DFT results

Within PBEsol, Te on the In site in corundum-type In₂S₃ (1-in-16 replacement) is found to have a substitution energy of 2.59 eV. Within HSE06, P on the Se site (site 1 of 8) in triclinic TlSbSe₂ in P1 (1-in-16 replacement) (remark: doubtful: it includes the strain energy of another functional's geometry) is found to have a substitution energy of 1.83 eV.